{"formula": "missing O atom near the interface of a GeO₂ film on Ge(001)", "case": "0.9 Å from interface 2 in a-GeO₂, coordinated by 2 Ge", "xc": "HSE", "remark": "one site in one model", "integrated spin density in charge state +1 [μB]": 1, "smallest Ge-Ge interatomic distance across the vacant site (charge state +1) [Å]": 4.80, "largest atomic Hirshfeld spin population, on Ge, charge state +1 [μB]": 0.30}